the gas-phase dissociative ionization e⁻ + Mo(CO)(CNMe) → Mo(CO)⁺ + CNMe + 2 e⁻, CNMe: methyl isocyanide by CCSD(T)//ωB97X-D3(BJ) (remark: not checked against measurements; some of this molecule's thresholds have a large triples correction; a ground state's spin is unsure) -> thermochemical threshold energy at 0 K 8.08 eV
β-Si3N4(0001) with 6.0 F and 6.0 NH per nm², band of the Si-F stretch of F bonded to Si (mixed with the motion of the slab's own bonds; 9 modes per cell), 1.5 nm² cell by rev-vdW-DF2 -> mean length of the stretching bonds 1.614 Å
gaseous PdBr, name: palladium monobromide by ωB97X-D3(BJ) -> Hirshfeld charge on the Pd atom 0.46 e, Hirshfeld charge on the Br atom -0.46 e, Hirshfeld spin population on the Pd atom 0.85, Hirshfeld spin population on the Br atom 0.15
gas-phase dissociation TeH(NMe2)⁺ → TeH + NMe2⁺ by ωB97M-V//ωB97X-D3(BJ) (remark: not checked against measurements; a ground state's spin is unsure; the ion is taken intact, though it has a lower isomer) -> dissociation energy at 0 K 2.90 eV
formation of cyclo[C(CH2CH3)CH2CH2CH2CH2CH]* and H* from cyclo[C(CH2CH3)CH2CH2CH2CH2CH2]* on the Mo(111) facet by optB88-vdW//rev-vdW-DF2 (remark: the same calculation in rev-vdW-DF2 missed its lab check) -> activation barrier from the adsorbed reactant 0.37 eV
cristobalite-like germanium diselenide (I-42d, #122), C at an interstitial site by G0W0 from r2SCAN + r2SCAN+rVV10 relaxation energies (remark: a lower state may be missing; not converged with the cell's size; not checked against measurements) -> transition level above valence band (0/-1) 2.11 eV
O vacancy near the interface of SiO2 on Si0.5Ge0.5(001) strained to Si, site in the amorphous SiO2 film, 0.7 Å off interface 2, CN = 2 (Si) by HISS (remark: one site in one model; includes a wider rearrangement of the stack; the carrier is trapped on other atoms nearby; not converged with the cell's size; the same calculation in HSE06 missed its lab check) -> effective correlation energy U (charge -1) -1.31 eV
initially clean Al(100) after adsorption of 18.9 F atoms per nm², reaction HF(g) → F(surface) + 1/2 H2(g), 1.27 nm^2 surface supercell by r2SCAN+rVV10 (remark: this method missed its lab check; a rebuilt layer, which a real surface needn't reach) -> mean reaction energy (from zero up to this coverage) -2.10 eV
an isolated pair of neutral Fe and Sn atoms, lowest electronic state found by scalar-relativistic r2SCAN -> highest occupied orbital energy (1.3 Å apart) -3.87 eV, highest occupied orbital energy (1.4 Å apart) -4.23 eV, highest occupied orbital energy (1.5 Å apart) -4.31 eV, highest occupied orbital energy (1.6 Å apart) -4.17 eV, highest occupied orbital energy (1.8 Å apart) -4.55 eV, highest occupied orbital energy (2 Å apart) -4.55 eV
aqueous complexation reaction [In(H2O)6]³⁺ + CH3S⁻ = [In(CH3S)(H2O)5]²⁺ + H2O, ligand, in any protonation state: methanethiolate by DLPNO-CCSD(T)/CBS//B3LYP-D4 plus ωB97M-V/SMD solvation with no outer waters (remark: the same calculation in ωB97M-V/SMD missed its lab check; the method's mean absolute error on like measurements is 9.5 log units) -> log10 of the binding constant at 25 °C 26.1
HF-induced B–O bond rupture in aqueous solution for the borosilicate glass model B(OH)2-OSi(OH)3, plus 3 explicit H2O, etchant conc. 1 M, proceeding associatively by LC-ωPBE-D3(BJ)/SMD//B3LYP-D4 (remark: this method missed its lab check; in ωB97M-V/SMD it lies below a neighboring minimum, so is no barrier from that side) -> Gibbs energy of the second transition state relative to the separated reactants (H transfer, 25 °C) 27.8 kJ/mol
ZrAl (Cmcm), jump of one host Al atom into a neighboring Al vacancy, 3.37 Å jump with fractional vector 1, 0, 0 by r2SCAN + a wind-force scattering model (remark: this method missed its lab check; not relaxed in its magnetic state; the calculated sign isn't robust; its sign is often wrong in transition metals) -> electron-wind coefficient K, the wind's effective charge times the resistivity (negative if pushed along the electron flow) (current along the jump) 71 μΩ cm
an isolated pair of neutral Mg and Mn atoms, lowest electronic state found, head-on collision, by centre-of-mass energy by scalar-relativistic LDA (remark: not checked against measurements) -> distance of closest approach (at 1 eV) 2.052 Å, distance of closest approach (at 3 eV) 1.775 Å, distance of closest approach (at 10 eV) 1.420 Å, distance of closest approach (at 30 eV) 1.149 Å, distance of closest approach (at 100 eV) 0.881 Å, distance of closest approach (at 300 eV) 0.633 Å
NO adsorbed on bare NiAl(110), coverage 1.08 per nm², intact by rev-vdW-DF2 (remark: the same calculation in r2SCAN+rVV10 missed its lab check) -> adsorption energy (negative if bound) -2.03 eV
a free-standing (112) film of 8 cation layers cut from tetragonal (P42/nmc) HfO2, indexed on a 3.6 × 3.6 × 5.2 Å cell, with 2 × (O replaced by 2 F) on each face per 36 Å² cell by r2SCAN+rVV10 (remark: the same calculation in HSE06 missed its lab check; it may have no barrier to the lower form; only metastable; the k-mesh can miss a band edge) -> ionisation energy (from the bulk band edge, face with the higher vacuum level) 9.56 eV, ionisation energy (from the bulk band edge, face with the lower vacuum level) 9.53 eV
freestanding rutile-type GeO2 (P42/mnm) nanosheet with (110) faces and a thickness of 4 cation layers, (2×1) cell, 1 H2O(ads)/36 Å² on each side by r2SCAN+rVV10 (remark: not checked against measurements) -> mean cation Bader charge in cation layer 1 (counted from the surface, mean of both faces) 2.54 e, mean cation Bader charge in cation layer 2 (counted from the surface, mean of both faces) 2.59 e
threefold-coordinated Si atom with one dangling bond and three C neighbours, near the interface between SiO2 and 4H-SiC(1-100), 0.2 Å into the 4H-SiC from interface 1, total charge 0, reaction: Si• + H2 → Si-H + H by LC-ωPBE (remark: one path at one site in one model; the end was held apart, and is no minimum; the same calculation in HSE06 missed its lab check) -> reaction energy (final less initial state) 0.89 eV
the first transition state in the aqueous oxidation of the Si-C bond of SiF3-CH3 (a cluster model of a low-k organosilicate) by H2O2, 3 further explicit waters, etchant at 1 mol/L, multistep oxidation; at this point: Si-O forms and H transfer by ωB97M-V/SMD//B3LYP-D4 -> Si-C Wiberg bond order (bond to the leaving group) 0.78, intrinsic atomic orbital charge on the central Si 1.92 e, intrinsic atomic orbital charge on the leaving C -0.94 e, Si-O Wiberg bond order (forming bond) 0.43
amorphous InGaZnO4 with a low mass density of 5.53 g cm⁻³, Ga atom (bonded to 4 O; 3.07 Å from the defect) at an O vacancy holding two H (charge +2; as one H on metal and a hydroxyl; the missing O was bonded to 4 In; nearest metals In at 2.3 Å, In at 2.3 Å, In at 2.3 Å, In at 2.6 Å and Ga at 3.6 Å) by r²SCAN (remark: not checked against measurements; a learned potential made the glass; without the cell's charged background, about 0.2 eV higher per unit of positive charge; with the core hole its sign may differ) -> initial-state Ga 1s binding-energy shift (relative to its element's mean in the defect-free film) 0.03 eV, initial-state Ga 1s binding-energy shift (relative to the same atom without the defect) 0.33 eV
hydroxylated monoclinic ZrO2(-111), with 4.5 bridging OH per nm², HfCl4 adsorbed on a full inhibitor layer of aniline (bound by aniline + OH* → C6H6N* + H2O; 2.3 per nm²), less one molecule per cell,, 1.33 nm² cell by transition-state theory on r2SCAN+rVV10 (remark: not checked against measurements; with estimated vibrations) -> Arrhenius activation energy of molecular desorption (250 °C) 2.79 eV, log10 of the prefactor of molecular desorption in s⁻¹ (250 °C) 17.3, log10 of the rate constant of molecular desorption in s⁻¹ (150 °C) -16.0, log10 of the rate constant of molecular desorption in s⁻¹ (250 °C) -9.6, log10 of the rate constant of molecular desorption in s⁻¹ (350 °C) -5.3
ion-pair production in the gas phase (e + ReOF5 → ReOF4⁺ + F⁻ + e) by PBE0-D3(BJ)//ωB97X-D3(BJ) (remark: not checked against measurements) -> thermochemical threshold energy at 0 K 9.92 eV
prereaction complex for the insertion CuI(g) + SiH2(g) → Cu(SiH2I)(g), spin-zero state by ωB97M-V//ωB97X-D3(BJ) (remark: not checked against measurements) -> enthalpy at 298 K relative to the separated reactants -164.6 kJ/mol
amorphous SiOₓ with x = 1.75 (modelled as Si40O70), one H2 molecule, at one cell's bottleneck, in a ring of 8 Si and 7 O atoms, centred 2.19 Å from the nearest atom of the undisturbed glass, closest contact H to O 2.22 Å by transition-state theory on r2SCAN+rVV10 (remark: not checked against measurements; the glass is a bond-switching model; uncertain by an order of magnitude or more; a real film may be far more permeable) -> log10 of the permeability in mol/(m s Pa) (that cell's, dilute gas, 25 °C) -20.9, log10 of the permeability in mol/(m s Pa) (that cell's, dilute gas, 200 °C) -18.0, log10 of the permeability in mol/(m s Pa) (that cell's, dilute gas, 400 °C) -16.4, log10 of the permeability in mol/(m s Pa) (that cell's, dilute gas, 900 °C) -14.7
4H-silicon carbide, Bi replacing C, 4H phase, defect on the C h site, charge state +1, without free-carrier scattering, orientationally averaged by PBEsol (partly with r2SCAN force constants) + T-matrix and Boltzmann transport (remark: the same calculation in r2SCAN missed its lab check on dopants that give free carriers; the defect's scattering is probably a little low; from a small supercell, whose images affect the defect strongly) -> lattice thermal conductivity at 300 K (1e17 defects/cm³) 421 W/(m K), lattice thermal conductivity at 300 K (1e18 defects/cm³) 393 W/(m K), lattice thermal conductivity at 300 K (1e19 defects/cm³) 285 W/(m K), lattice thermal conductivity at 300 K (1e20 defects/cm³) 117 W/(m K)